* the gas-phase dissociation RuCpEt(CO)2⁺ → RuEt(CO)2⁺ + Cp: ωB97M-V//ωB97X-D3(BJ) (remark: not checked against measurements) fragmentation energy at 0 K 3.12 eV
* (2×1)-reconstructed Si(100) surface with each dimer atom capped by a single F, etch step (*Si)2(*SiF)SiF + H2O(g) + H2O(g) → (*Si)2(*SiF)Si(OH) + HF(g) + H2O(g) (H2O replacing F, with a second H2O as the proton's relay), 1.18 nm² surface cell: r2SCAN+rVV10 (remark: not checked against measurements) E<sub>coads</sub> (both molecules before reaction, negative when bound) -1.19 eV, reaction energy from separated reactants to separated products 0.29 eV, reaction energy before product desorption (relative to isolated reactants) -0.96 eV, energy change on desorption of both gaseous product molecules 1.24 eV
* monolayer ZrS<sub>2</sub> on monolayer GaSe in antiparallel AbbA BaC stacking, stacking order: bottom → top, anions: uppercase, in-plane lattices: strained to match: optB86b-vdW (remark: not checked against measurements) vacuum-aligned VBM (upper-side vacuum) -6.019 eV, vacuum-aligned CBM (top-side vacuum reference) -5.386 eV
* gas-phase dissociative electron attachment e⁻ + ZnEt2(py) → ZnEt(py)⁻ (as loosely held pieces) + C2H5, py: pyridine: B2GP-PLYP-D3(BJ)//ωB97X-D3(BJ) (remark: not checked against measurements) thermochemical onset at 0 K 2.15 eV